isolated slab with 5 metal-atom layers built from bulk P21/c Hf0.5Zr0.5O2 in the (111) orientation, Hf/Zr alternating plane by plane, after adsorption of 3 HCl per side per 49 Å² cell
functional: one-shot HSE06 on r²SCAN+rVV10 orbitals and geometries
remark: not checked against measurements
surface energy σ (mean of both faces, relative to the crystal and free HCl at 0 K): 0.09 J/m²
energy above the monoclinic bulk (space group P21/c), with HCl referenced to the free molecule at 0 K: 28.2 meV per cation
ΔE per adsorbed HCl with respect to the clean film (negative when adsorption is favored): -1.225 eV

free-standing (110)-oriented film of polar orthorhombic HfO2 (Pmn21, 5 cation layers thick), indexed with a = 3.4 Å, b = 5.1 Å, c = 3.8 Å, 2 × (O → NH) per 47 Å² on each surface
functional: one-shot HSE06 on r²SCAN+rVV10 orbitals and geometries
remark: not checked against measurements
surface energy σ (mean of both faces, relative to the crystal and free NH3 and H2O at 0 K): 1.97 J/m²
total energy referenced to the monoclinic (P21/c) bulk crystal and isolated NH3 and H2O at T = 0 K: 709.9 meV per cation
energy of the parent bulk crystal relative to the bulk monoclinic (P21/c) phase: 136.2 meV per cation
ΔE per O → NH substitution vs. the bare slab (NH3 in, H2O out, negative if favorable): 0.989 eV

a free-standing (111) film of 10 cation layers cut from polar orthorhombic (Pca21) ZrO2, polar axis c, with 1 × (F⁻ added on the positive face and O replaced by F on the negative face) per 46 Å² cell
functional: r²SCAN+rVV10
remark: not checked against measurements
surface energy σ (mean of both faces, relative to the crystal and free HF and H2O at 0 K): 1.00 J/m²
total energy referenced to the monoclinic (P21/c) bulk crystal and isolated HF and H2O at T = 0 K: 177.1 meV per cation
energy of the parent bulk crystal relative to the bulk monoclinic (P21/c) phase: 34.8 meV per cation
energy change ΔE on adding charges to the faces of the bare film by uptake of HF and loss of H2O (per pair, negative when favoured): -4.264 eV
vacuum level offset ΔE_vac (positive polar face minus negative polar face): 0.41 eV
ionisation energy change ΔIE from the bare film (bulk band-edge reference, two-face average): -0.14 eV

a free-standing (101) film of 6 cation layers cut from rutile (P42/mnm) TiO2, 2×1 cell, with 2 NH3 taken up on each face per 50 Å² cell
functional: one-shot HSE06 on r²SCAN+rVV10 orbitals and geometries
remark: not checked against measurements
surface energy σ (mean of both faces, relative to the crystal and free NH3 at 0 K): 0.38 J/m²
ΔE per adsorbed NH3 with respect to the clean film (negative when adsorption is favored): -1.134 eV